Computed values

LC-ωPBE-D3(BJ)/SMD//B3LYP-D4 run on acid hydrolysis of the Ge–O bond in the GeO2 cluster model Ge(OH)3-OGe(OH)3 by aqueous H3O⁺, 4 extra explicit H2O, [etchant] = 1 M, associative pathway (remark: this method missed its lab check; probably too high, as the hydronium must stay beside the bond) finished: complexation free energy at 25 °C (reactant complex minus separated reactants) = 19.2 kJ mol⁻¹, G_rel of the 1st TS (forming Ge–O bond, 25 °C, zero at separated reactants) = 45.2 kJ mol⁻¹, Gibbs energy change from the separated reactants to the first intermediate (adduct) at 25 °C = 40.0 kJ mol⁻¹, relative Gibbs energy of the adduct INT2 (25 °C, separated reactants as zero) = 42.7 kJ mol⁻¹, Gibbs free energy of the third intermediate (adduct) relative to the separated reactants at 25 °C = 48.4 kJ mol⁻¹, ΔG(TS4) vs. separated reactants (Ge–O cleavage, 25 °C) = 50.5 kJ mol⁻¹
r2SCAN-D4/SMD//B3LYP-D4 run on aqueous cleavage of the Si-O bond of Si(CH=CH2)(CH3)2-OSiH3 (a cluster model of a silylated oxide or low-k film) by water (helped by H3PO4), 3 extra explicit H2O, [etchant] = 1 M, associative pathway (remark: this method missed its lab check) finished: complexation free energy at 25 °C (reactant complex minus separated reactants) = 16.1 kJ mol⁻¹, ΔG(separated reactants → TS1) for Si-O formation with 2 H transfers at 25 °C = 102.2 kJ mol⁻¹, ΔG(separated reactants → intermediate adduct) at 25 °C = 102.6 kJ mol⁻¹, relative Gibbs energy of the post-reaction complex (25 °C, separated reactants as zero) = 27.8 kJ mol⁻¹
r2SCAN-D4/SMD//B3LYP-D4 run on Mo–N bond cleavage in MoO2(OH)-NHMoO2OH (a cluster model of an oxidized molybdenum nitride surface) by HCl in aqueous solution, extra explicit H2O: 3, etchant: 1 mol/L, preassociated, pathway: metal binds incoming ligand first (remark: this method missed its lab check; includes the metal's uptake of water; the metal may hold too few waters; forms with a further bridge, which can be much lower, were left out) finished: complexation free energy at 25 °C (reactant complex minus separated reactants) = -23.6 kJ mol⁻¹, G_rel of the 1st TS (forming Mo–Cl bond, 25 °C, zero at separated reactants) = -2.0 kJ mol⁻¹, relative free energy of the pre-cleavage intermediate carrying a new non-aqua ligand on the metal (25 °C, sum of isolated reactants set to zero) = -20.1 kJ mol⁻¹, G_rel of transition state 2 (H transfer and Mo–N bond rupture, 25 °C, zero at the isolated reactants) = -16.2 kJ mol⁻¹, relative Gibbs energy of the post-reaction complex (25 °C, separated reactants as zero) = -94.2 kJ mol⁻¹
PBE0-D3(BJ)/SMD//B3LYP-D4 run on the aqueous cleavage of the Ge-Si bond of GeH2(SiH3)-SiH3 (a cluster model of SiGe) by water, no further explicit waters, etchant at 1 mol/L, direct path with no adduct (remark: this method missed its lab check) finished: complexation free energy at 25 °C (reactant complex minus separated reactants) = 8.7 kJ mol⁻¹, ΔG(separated reactants → TS, 25 °C) for concerted Ge–O formation, Ge–Si cleavage and H transfer = 209.9 kJ mol⁻¹, relative Gibbs energy of the post-reaction complex (25 °C, separated reactants as zero) = 34.3 kJ mol⁻¹
r2SCAN-D4/SMD//B3LYP-D4 run on the aqueous cleavage of the B-O bond of B(OH)2-OSi(OH)3 (a cluster model of borosilicate glass) by HF, 1 further explicit water, etchant at 1 mol/L, associative path (remark: this method missed its lab check) finished: complexation free energy at 25 °C (reactant complex minus separated reactants) = 11.2 kJ mol⁻¹, activation free energy ΔG‡ from the isolated reactants to TS1 at 25 °C (H transfer with formation of the B-F bond) = 45.8 kJ mol⁻¹, Gibbs energy change from the separated reactants to the first intermediate (adduct) at 25 °C = 47.0 kJ mol⁻¹, relative Gibbs energy of TS2 (hydrogen transfer, 25 °C, separated reactants as zero) = 60.5 kJ mol⁻¹, relative Gibbs energy of the adduct INT2 (25 °C, separated reactants as zero) = 11.0 kJ mol⁻¹, free energy at 25 °C of the third activated complex (2 hydrogen transfers) with the separated reactants taken as zero = 43.5 kJ mol⁻¹
ωB97M-V/SMD//B3LYP-D4 run on the aqueous cleavage of the Ti-N bond of Ti(OH)3-NHTi(OH)3 (a cluster model of the oxidised surface of a nitride of Ti) by HF2⁻ with NH4⁺, 3 further explicit waters, etchant at 1 mol/L, its parts already together, a path on which the metal first binds the new group (remark: this method missed its lab check; includes the metal's uptake of water; the metal may hold too few waters; forms with a further bridge, which can be much lower, were left out) finished: complexation free energy at 25 °C (reactant complex minus separated reactants) = -29.0 kJ mol⁻¹, G_rel of the 1st TS (forming Ti–F bond, 25 °C, zero at separated reactants) = -19.9 kJ mol⁻¹, free-energy difference at 25 °C (first intermediate, with the bond intact and a non-water entering group attached to the metal, minus separated reactants) = -67.0 kJ mol⁻¹, Gibbs energy of the Ti–F bond-forming transition state (TS2) at 25 °C measured from the reactants at infinite separation = -44.5 kJ mol⁻¹, Gibbs free energy of the second intermediate (bond intact, new non-water ligand on the metal) relative to the separated reactants at 25 °C = -87.6 kJ mol⁻¹, relative Gibbs energy of the post-reaction complex (25 °C, separated reactants as zero) = -145.6 kJ mol⁻¹
LC-ωPBE-D3(BJ)/SMD//B3LYP-D4 run on Si-N bond breaking by 2 HF (aqueous, Si3N4 cluster model Si(NH2)2(OH)-NH2), 3 additional explicit water molecules, 1 M preassociated etchant, associative pathway (remark: this method missed its lab check) finished: complexation free energy at 25 °C (reactant complex minus separated reactants) = -16.5 kJ mol⁻¹, G_rel of the 1st TS (forming Si–F bond, 25 °C, zero at separated reactants) = -1.1 kJ mol⁻¹, Gibbs energy change from the separated reactants to the first intermediate (adduct) at 25 °C = -54.4 kJ mol⁻¹, relative Gibbs energy of TS2 (hydrogen transfer, 25 °C, separated reactants as zero) = -49.9 kJ mol⁻¹, relative Gibbs energy of the adduct INT2 (25 °C, separated reactants as zero) = -98.3 kJ mol⁻¹, Gibbs free energy of TS3 (Si-N bond cleavage) relative to the separated reactants at 25 °C = -46.4 kJ mol⁻¹
r2SCAN-D4/SMD//B3LYP-D4 run on aqueous Si-N bond scission in Si(OSiH3)2(NH2)-NHSiH3, a silicon oxynitride cluster, by 2 HF, 3 additional explicit water molecules, 1 M preassociated etchant, associative pathway (remark: this method missed its lab check) finished: complexation free energy at 25 °C (reactant complex minus separated reactants) = 0.2 kJ mol⁻¹, activation free energy ΔG‡ from the isolated reactants to TS1 at 25 °C (H transfer with formation of the Si-F bond) = 7.4 kJ mol⁻¹, Gibbs energy change from the separated reactants to the first intermediate (adduct) at 25 °C = -36.1 kJ mol⁻¹, ΔG(separated reactants → TS2) at 25 °C with 2 H transfers in TS2 = -22.5 kJ mol⁻¹, relative Gibbs energy of the adduct INT2 (25 °C, separated reactants as zero) = -22.3 kJ mol⁻¹, Gibbs free energy of the third intermediate (adduct) relative to the separated reactants at 25 °C = -80.2 kJ mol⁻¹
r2SCAN-D4/SMD//B3LYP-D4 run on NH3-assisted hydrolysis of the Si–O bond in the SiO2 cluster model Si(OSiH3)(OH)F-OSiH3 in aqueous solution, 3 extra explicit H2O, [etchant] = 1 M, associative pathway (remark: this method missed its lab check) finished: complexation free energy at 25 °C (reactant complex minus separated reactants) = -6.0 kJ mol⁻¹, activation free energy ΔG‡ from the isolated reactants to TS1 at 25 °C (H transfer with formation of the Si-O bond) = 39.0 kJ mol⁻¹, ΔG(separated reactants → intermediate adduct) at 25 °C = 0.7 kJ mol⁻¹, Gibbs free energy of TS2 (Si–O bond cleavage) relative to the separated reactants at 25 °C = 38.2 kJ mol⁻¹, relative Gibbs energy of the post-reaction complex (25 °C, separated reactants as zero) = 1.9 kJ mol⁻¹
ωB97M-V/C-PCM//B3LYP-D4 run on In–O bond cleavage by HF in the indium silicate cluster model In(OH)2(H2O)-OSi(OH)3 in aqueous solution, explicit solvation by 3 further H2O, 1 mol dm⁻³ etchant, mechanism in which the metal first coordinates the new ligand (remark: this method missed its lab check; includes the metal's uptake of water; the metal may hold too few waters; forms with a further bridge, which can be much lower, were left out) finished: complexation free energy at 25 °C (reactant complex minus separated reactants) = -62.6 kJ mol⁻¹, G_rel of the 1st TS (forming In–F bond, 25 °C, zero at separated reactants) = -37.6 kJ mol⁻¹
r2SCAN-D4/SMD//B3LYP-D4 run on Zr silicate Zr-O scission by HF with H3O⁺ (aqueous, cluster model ZrF3-OSi(OH)3), extra explicit H2O: 3, etchant: 1 mol/L, preassociated, pathway: metal binds incoming ligand first (remark: this method missed its lab check; includes the metal's uptake of water; the metal may hold too few waters; forms with a further bridge, which can be much lower, were left out) finished: complexation free energy at 25 °C (reactant complex minus separated reactants) = -51.6 kJ mol⁻¹, G_rel of the 1st TS (forming Zr–F bond, 25 °C, zero at separated reactants) = -18.0 kJ mol⁻¹, free-energy difference at 25 °C (first intermediate, with the bond intact and a non-water entering group attached to the metal, minus separated reactants) = -22.2 kJ mol⁻¹, Gibbs free energy of the second intermediate (bond intact, new non-water ligand on the metal) relative to the separated reactants at 25 °C = -65.2 kJ mol⁻¹, G(TS3, H transfer) − G(isolated reactants) at 25 °C = -60.9 kJ mol⁻¹, Gibbs free energy of the third intermediate (bond intact, new non-water ligand on the metal) relative to the separated reactants at 25 °C = -62.3 kJ mol⁻¹
ωB97M-V/SMD//B3LYP-D4 run on aqueous OH⁻ attack breaking the Ge-O bond of Ge(SiH3)3-OH (SiGe cluster model), 3 extra explicit H2O, [etchant] = 1 M, associative pathway (remark: this method missed its lab check) finished: complexation free energy at 25 °C (reactant complex minus separated reactants) = 11.2 kJ mol⁻¹, activation free energy ΔG‡ from the isolated reactants to TS1 at 25 °C (H transfer with formation of the Ge-O bond) = 28.9 kJ mol⁻¹, ΔG(separated reactants → intermediate adduct) at 25 °C = 24.3 kJ mol⁻¹, G_rel of transition state 2 (H transfer and Ge–O bond rupture, 25 °C, zero at the isolated reactants) = 27.9 kJ mol⁻¹, relative Gibbs energy of the post-reaction complex (25 °C, separated reactants as zero) = 9.9 kJ mol⁻¹
LC-ωPBE-D3(BJ)/SMD//B3LYP-D4 run on splitting of the B–O bond of B(OH)2-OSi(OH)3 (a molecular model of borosilicate glass) on reaction with H3PO4 in water, 6 extra explicit H2O, [etchant] = 1 M, associative pathway (remark: this method missed its lab check) finished: complexation free energy at 25 °C (reactant complex minus separated reactants) = 11.1 kJ mol⁻¹, activation free energy ΔG‡ from the isolated reactants to TS1 at 25 °C (H transfer with formation of the B-O bond) = 43.3 kJ mol⁻¹, ΔG(separated reactants → intermediate adduct) at 25 °C = 27.6 kJ mol⁻¹, G_rel of transition state 2 (H transfer and B–O bond rupture, 25 °C, zero at the isolated reactants) = 58.7 kJ mol⁻¹, relative Gibbs energy of the post-reaction complex (25 °C, separated reactants as zero) = 40.7 kJ mol⁻¹
r2SCAN-D4/SMD//B3LYP-D4 run on aqueous cleavage of the Ge-Si bond of Ge(OH)2-Si on an edge of a ten-atom cage cut from silicon and capped with H, as on a (100) face, with Si elsewhere (a cluster model of SiGe) by F⁻, 3 extra explicit H2O, [etchant] = 1 M, associative pathway (remark: this method missed its lab check) finished: complexation free energy at 25 °C (reactant complex minus separated reactants) = 13.7 kJ mol⁻¹, G_rel of the 1st TS (forming Ge–F bond, 25 °C, zero at separated reactants) = 44.7 kJ mol⁻¹, Gibbs energy change from the separated reactants to the first intermediate (adduct) at 25 °C = 31.6 kJ mol⁻¹, free energy of intermediate 2, with the bond cleaved and a new group on the centre, relative to the isolated reactants at 25 °C = 90.1 kJ mol⁻¹, G(TS3, H transfer) − G(isolated reactants) at 25 °C = 96.7 kJ mol⁻¹, relative Gibbs energy of the post-reaction complex (25 °C, separated reactants as zero) = 39.6 kJ mol⁻¹
ωB97M-V/SMD//B3LYP-D4 run on Ge–H bond of Ge(SiH3)3–H, a SiGe cluster model, cleaved by HF with H3O⁺ in water, 3 more waters included explicitly, 1 mol dm⁻³ etchant with its components already associated, proceeds directly with no adduct (remark: this method missed its lab check) finished: complexation free energy at 25 °C (reactant complex minus separated reactants) = 32.4 kJ mol⁻¹, relative Gibbs free energy of the TS for Ge–F formation, Ge–H cleavage and 3 H transfers at 25 °C (separated reactants = 0) = 141.3 kJ mol⁻¹, relative Gibbs energy of the post-reaction complex (25 °C, separated reactants as zero) = 22.4 kJ mol⁻¹
r2SCAN-D4/SMD//B3LYP-D4 run on acid hydrolysis of the In–O bond in the In2O3 cluster model In(OH)2(H2O)-OIn(OH)2(H2O) by aqueous H3O⁺, explicit solvation by 3 extra waters, 1 molar etchant, hydrolytic mechanism (remark: this method missed its lab check; includes the metal's uptake of water; the metal may hold too few waters; forms with a further bridge, which can be much lower, were left out) finished: complexation free energy at 25 °C (reactant complex minus separated reactants) = -102.0 kJ mol⁻¹, Gibbs energy of the activated complex for indium–oxygen bond rupture minus that of the isolated reactants at 25 °C = -58.8 kJ mol⁻¹, relative Gibbs energy of the post-reaction complex (25 °C, separated reactants as zero) = -74.1 kJ mol⁻¹
PBE0-D3(BJ)/SMD//B3LYP-D4 run on aqueous cleavage of the In-O bond of [In(OH)3-OSi(OH)3]⁻ (a cluster model of a silicate of In) by HF with H3O⁺, extra explicit H2O: 3, etchant: 1 mol/L, preassociated, pathway: metal binds incoming ligand first (remark: this method missed its lab check; includes the metal's uptake of water; the metal may hold too few waters; forms with a further bridge, which can be much lower, were left out) finished: complexation free energy at 25 °C (reactant complex minus separated reactants) = -92.0 kJ mol⁻¹
r2SCAN-D4/SMD//B3LYP-D4 run on aqueous cleavage of the Sn-O bond of Sn(CH3)(OH)2-OSn(OH)2CH3 (a cluster model of a tin-oxo resist) by acetic acid, explicit solvation by 3 further H2O, 1 mol dm⁻³ etchant, mechanism in which the metal first coordinates the new ligand (remark: this method missed its lab check; includes the metal's uptake of water; the metal may hold too few waters; forms with a further bridge, which can be much lower, were left out) finished: complexation free energy at 25 °C (reactant complex minus separated reactants) = -38.8 kJ mol⁻¹, relative free energy of the pre-cleavage intermediate carrying a new non-aqua ligand on the metal (25 °C, sum of isolated reactants set to zero) = -50.8 kJ mol⁻¹
DLPNO-CCSD(T)/CBS//B3LYP-D4 plus ωB97M-V/SMD solvation run on SiH3-SiH3 silicon cluster model with its Si-Si bond oxidized by H2O2 in aqueous solution, 2 additional explicit water molecules, 1 M etchant, stepwise oxidation (remark: this method missed its lab check) finished: complexation free energy at 25 °C (reactant complex minus separated reactants) = 30.0 kJ mol⁻¹, G_rel of the 1st TS (forming Si–O bond, 25 °C, zero at separated reactants) = 127.6 kJ mol⁻¹, G_rel (intermediate, scissile bond intact, 25 °C, zero at separated reactants) = 122.6 kJ mol⁻¹, G(TS2) − G(separated reactants) at 25 °C (TS2: Si–O formation, Si–Si and O–O cleavage) = 123.2 kJ mol⁻¹, relative Gibbs energy of the post-reaction complex (25 °C, separated reactants as zero) = -487.2 kJ mol⁻¹
r2SCAN-D4/SMD//B3LYP-D4 run on the aqueous cleavage of the Si-O bond of Si(OH)F2-OSiH3 (a cluster model of SiO2) by acid hydrolysis with H3O⁺, no further explicit waters, etchant at 1 mol/L, associative path (remark: this method missed its lab check; with so few waters the separated reactants lie too high, so the etchant seems too reactive) finished: complexation free energy at 25 °C (reactant complex minus separated reactants) = 8.2 kJ mol⁻¹, activation free energy ΔG‡ from the isolated reactants to TS1 at 25 °C (H transfer with formation of the Si-O bond) = 96.8 kJ mol⁻¹, ΔG(separated reactants → intermediate adduct) at 25 °C = 60.6 kJ mol⁻¹, G_rel of transition state 2 (H transfer and Si–O bond rupture, 25 °C, zero at the isolated reactants) = 90.4 kJ mol⁻¹, relative Gibbs energy of the post-reaction complex (25 °C, separated reactants as zero) = 46.0 kJ mol⁻¹
r2SCAN-D4/SMD//B3LYP-D4 run on the aqueous cleavage of the Si-O bond of Si(OSiH3)(OH)2-OSiH3 (a cluster model of SiO2) by water, no further explicit waters, etchant at 1 mol/L, associative path (remark: this method missed its lab check) finished: complexation free energy at 25 °C (reactant complex minus separated reactants) = 5.1 kJ mol⁻¹, G_rel of the 1st TS (forming Si–O bond, 25 °C, zero at separated reactants) = 101.1 kJ mol⁻¹, ΔG(separated reactants → intermediate adduct) at 25 °C = 91.5 kJ mol⁻¹, G_rel of transition state 2 (H transfer and Si–O bond rupture, 25 °C, zero at the isolated reactants) = 133.3 kJ mol⁻¹, relative Gibbs energy of the post-reaction complex (25 °C, separated reactants as zero) = 30.2 kJ mol⁻¹
LC-ωPBE-D3(BJ)/SMD//B3LYP-D4 run on wet-etch step cleaving the Si-H bond of SiH(GeH3)2-H (SiGe cluster model) with HF2⁻ and NH4⁺ in water, 3 additional explicit water molecules, 1 M preassociated etchant, associative pathway (remark: this method missed its lab check) finished: complexation free energy at 25 °C (reactant complex minus separated reactants) = 22.6 kJ mol⁻¹, ΔG(separated reactants → TS1) for Si-F formation with 2 H transfers at 25 °C = 76.2 kJ mol⁻¹, ΔG(separated reactants → intermediate adduct) at 25 °C = 68.9 kJ mol⁻¹, ΔG‡ of TS2 (Si–H scission with H transfer, 25 °C) measured from the separated reactants = 85.5 kJ mol⁻¹, relative Gibbs energy of the post-reaction complex (25 °C, separated reactants as zero) = -35.8 kJ mol⁻¹
LC-ωPBE-D3(BJ)/SMD//B3LYP-D4 run on Hf-O bond breaking by H2O2(aq), without O-O scission, in HfO2 modeled as a Hf(OH)F2-OHf(OH)3 cluster, explicit solvation by 3 further H2O, 1 mol dm⁻³ etchant, mechanism in which the metal first coordinates the new ligand (remark: this method missed its lab check; includes the metal's uptake of water; the metal may hold too few waters; forms with a further bridge, which can be much lower, were left out) finished: complexation free energy at 25 °C (reactant complex minus separated reactants) = -95.1 kJ mol⁻¹, G_rel of the 1st TS (forming Hf–O bond, 25 °C, zero at separated reactants) = -73.4 kJ mol⁻¹, free-energy difference at 25 °C (first intermediate, with the bond intact and a non-water entering group attached to the metal, minus separated reactants) = -111.5 kJ mol⁻¹, Gibbs free energy of the second intermediate (bond intact, new non-water ligand on the metal) relative to the separated reactants at 25 °C = -131.9 kJ mol⁻¹, Gibbs free energy of TS3 (Hf-O bond cleavage) relative to the separated reactants at 25 °C = -64.1 kJ mol⁻¹, relative Gibbs energy of the post-reaction complex (25 °C, separated reactants as zero) = -92.3 kJ mol⁻¹
ωB97M-V/C-PCM//B3LYP-D4 run on aqueous cleavage of the Si-O bond of Si(OH)3-OCH3 (a cluster model of deposited SiO2) by water (helped by H3PO4), 3 extra explicit H2O, [etchant] = 1 M, associative pathway (remark: this method missed its lab check) finished: complexation free energy at 25 °C (reactant complex minus separated reactants) = 32.3 kJ mol⁻¹, activation free energy ΔG‡ from the isolated reactants to TS1 at 25 °C (H transfer with formation of the Si-O bond) = 73.9 kJ mol⁻¹, ΔG(separated reactants → intermediate adduct) at 25 °C = 71.4 kJ mol⁻¹, relative Gibbs energy of the post-reaction complex (25 °C, separated reactants as zero) = 20.5 kJ mol⁻¹
ωB97M-V/C-PCM//B3LYP-D4 run on Si–Si bond oxidation in Si(OH)3-SiH2SiH3 (Si cluster model) by aqueous HO2⁻, 3 additional explicit water molecules, 1 M etchant, stepwise oxidation (remark: this method missed its lab check) finished: complexation free energy at 25 °C (reactant complex minus separated reactants) = -22.9 kJ mol⁻¹, G_rel of the 1st TS (forming Si–O bond, 25 °C, zero at separated reactants) = 6.6 kJ mol⁻¹, ΔG(separated reactants → intermediate adduct) at 25 °C = -9.7 kJ mol⁻¹, TS2 free energy relative to the sum of the isolated reactants (Si-O forms as Si-Si and O-O break with H transfer, T = 25 °C) = 12.5 kJ mol⁻¹, relative Gibbs energy of the post-reaction complex (25 °C, separated reactants as zero) = -554.5 kJ mol⁻¹
LC-ωPBE-D3(BJ)/SMD//B3LYP-D4 run on acid hydrolysis of the Si–O bond in the low-k organosilicate cluster model Si(CH3)(OH)2-OSiH3 by aqueous H3O⁺, without additional explicit water molecules, etchant 1 mol L⁻¹, associative route (remark: this method missed its lab check; with so few waters the separated reactants lie too high, so the etchant seems too reactive) finished: complexation free energy at 25 °C (reactant complex minus separated reactants) = -11.8 kJ mol⁻¹, G_rel of the 1st TS (forming Si–O bond, 25 °C, zero at separated reactants) = 64.3 kJ mol⁻¹, ΔG(separated reactants → intermediate adduct) at 25 °C = 51.0 kJ mol⁻¹, Gibbs free energy of TS2 (Si–O bond cleavage) relative to the separated reactants at 25 °C = 56.6 kJ mol⁻¹, relative Gibbs energy of the post-reaction complex (25 °C, separated reactants as zero) = 20.5 kJ mol⁻¹
ωB97M-V/SMD//B3LYP-D4 run on HF2⁻-mediated Si–P bond cleavage in Si(OH)3–PH2 in water, a cluster model of phosphorus-doped silicon, 3 extra explicit H2O, [etchant] = 1 M, associative pathway (remark: this method missed its lab check) finished: complexation free energy at 25 °C (reactant complex minus separated reactants) = 8.2 kJ mol⁻¹, G_rel of the 1st TS (forming Si–F bond, 25 °C, zero at separated reactants) = 45.6 kJ mol⁻¹, Gibbs energy change from the separated reactants to the first intermediate (adduct) at 25 °C = 33.4 kJ mol⁻¹, Gibbs free energy of TS2 (Si–P bond cleavage) relative to the separated reactants at 25 °C = 42.4 kJ mol⁻¹, free energy of intermediate 2, with the bond cleaved and a new group on the centre, relative to the isolated reactants at 25 °C = 25.3 kJ mol⁻¹, G(TS3, H transfer) − G(isolated reactants) at 25 °C = 31.1 kJ mol⁻¹
r2SCAN-D4/SMD//B3LYP-D4 run on aqueous cleavage of the Si-C bond of Si(OH)2-CH2 in the ring Si(OH)2CH2(SiH2CH2) (a cluster model of SiC or SiCO) by OH⁻, 3 extra explicit H2O, [etchant] = 1 M, associative pathway (remark: this method missed its lab check) finished: complexation free energy at 25 °C (reactant complex minus separated reactants) = -8.5 kJ mol⁻¹, G_rel of the 1st TS (forming Si–O bond, 25 °C, zero at separated reactants) = 41.4 kJ mol⁻¹, ΔG(separated reactants → intermediate adduct) at 25 °C = 26.0 kJ mol⁻¹, Gibbs free energy of TS2 (Si–C bond cleavage with H transfer) relative to the separated reactants at 25 °C = 42.3 kJ mol⁻¹, relative Gibbs energy of the post-reaction complex (25 °C, separated reactants as zero) = -170.1 kJ mol⁻¹
ωB97M-V/SMD//B3LYP-D4 run on HF-mediated Si–Ge bond scission in the SiGe model cluster Si(GeH3)(OH)2-GeH3 in water, 1 explicit waters beyond the reactants, c(etchant) = 1 mol/L, associative (remark: this method missed its lab check) finished: complexation free energy at 25 °C (reactant complex minus separated reactants) = 21.9 kJ mol⁻¹, ΔG(separated reactants → TS1) for Si-F formation with 2 H transfers at 25 °C = 78.7 kJ mol⁻¹, ΔG(separated reactants → intermediate adduct) at 25 °C = 52.4 kJ mol⁻¹, G_rel of transition state 2 (H transfer and Si–Ge bond rupture, 25 °C, zero at the isolated reactants) = 71.7 kJ mol⁻¹, relative Gibbs energy of the post-reaction complex (25 °C, separated reactants as zero) = -103.9 kJ mol⁻¹
r2SCAN-D4/SMD//B3LYP-D4 run on the aqueous cleavage of the Ge-Si bond of GeH2(SiH3)-SiH3 (a cluster model of SiGe) by OH⁻, 1 further explicit water, etchant at 1 mol/L, direct path with no adduct (remark: this method missed its lab check; with so few waters the separated reactants lie too high, so the etchant seems too reactive) finished: complexation free energy at 25 °C (reactant complex minus separated reactants) = 25.3 kJ mol⁻¹, ΔG(TS1) vs. separated reactants (Ge-O forms, Ge-Si breaks, 25 °C) = 83.3 kJ mol⁻¹, intermediate free energy referenced to the free reactants (bond broken, entering group bonded to the centre, 25 °C) = 77.4 kJ mol⁻¹, relative Gibbs energy of TS2 (hydrogen transfer, 25 °C, separated reactants as zero) = 82.2 kJ mol⁻¹, relative Gibbs energy of the post-reaction complex (25 °C, separated reactants as zero) = 23.2 kJ mol⁻¹
ωB97M-V/SMD//B3LYP-D4 run on H2SO4-mediated Al–N bond scission in the AlN model cluster Al(OH)2(H2O)-NHAl(OH)2(H2O) in water, extra explicit H2O: 3, etchant: 1 mol/L, preassociated, pathway: metal binds incoming ligand first (remark: this method missed its lab check; includes the metal's uptake of water; the metal may hold too few waters; forms with a further bridge, which can be much lower, were left out) finished: complexation free energy at 25 °C (reactant complex minus separated reactants) = -79.2 kJ mol⁻¹, G_rel of the 1st TS (forming Al–O bond, 25 °C, zero at separated reactants) = -40.5 kJ mol⁻¹, G_rel of transition state 2 (H transfer and Al–N bond rupture, 25 °C, zero at the isolated reactants) = -21.8 kJ mol⁻¹, relative Gibbs energy of the post-reaction complex (25 °C, separated reactants as zero) = -129.7 kJ mol⁻¹
LC-ωPBE-D3(BJ)/SMD//B3LYP-D4 run on Si(OH)2F-OSi(OH)3 + HF2⁻ + NH4⁺ reaction (aqueous, Si-O cleavage, SiO2 cluster model), 3 additional explicit water molecules, 1 M preassociated etchant, associative pathway (remark: this method missed its lab check) finished: complexation free energy at 25 °C (reactant complex minus separated reactants) = 7.4 kJ mol⁻¹